DFT results

Task: estimate the DFT-HSE06 result for monoclinic GaTaO₄(001) (C2/m, no. 12) (19.1 Å thick layer).
Answer: surface energy γ 0.43 J/m²

Task: estimate the PET-OMat-S (machine-learned potential) result for tetragonal Mg₅Hf₃(110) (P4/mmm, no. 123) (8.8 Å thick layer).
Answer: surface energy γ 1.09 J/m²